Computed values

| crystal | symmetry | method | fluorine 2p occupation number per atom | centroid of the occupied F 2p PDOS (E_VBM = 0) [eV] |
|---|---|---|---|---|
| InFeNaF₆ | No. 102 | r²SCAN+U | 5.7 | -4.98 |